{"compound": "ordered Ta0.5Nb0.5Cr2", "space_group": "F-43m", "system": "+2% biaxial strain in the (001) plane, other dimensions held", "method": "SevenNet-l3i5 (machine-learned potential)", "E(ε) − E(0) [meV atom⁻¹]": 15.91, "average in-plane stress (tensile positive) [GPa]": 8.722}